Computed values

compound & case & functional & remark & ⟨q$_{Bader}$⟩ of cations in cation layer 1 (numbered from the higher-E$_{vac}$ side) [e] & ⟨q$_{Bader}$⟩ of cations in cation layer 2 (numbered from the higher-E$_{vac}$ side) [e] & ⟨q$_{Bader}$⟩ of cations in cation layer 3 (numbered from the higher-E$_{vac}$ side) [e] & ⟨q$_{Bader}$⟩ of cations in cation layer 4 (numbered from the higher-E$_{vac}$ side) [e] & ⟨q$_{Bader}$⟩ of cations in cation layer 5 (numbered from the higher-E$_{vac}$ side) [e] \\
\hline
freestanding (-111)-oriented monoclinic Hf$_{0.5}$Zr$_{0.5}$O$_2$ (P21/c) thin film with a thickness of 5 cation layers & Hf and Zr in alternate planes, with 5 H2O taken up on each face per 44 Å² cell & r2SCAN+rVV10 & not checked against measurements; some molecules are loosely bound and turn easily; sensitive to the arrangement of H & 2.67 & 2.67 & 2.67 & 2.66 & 2.67 \\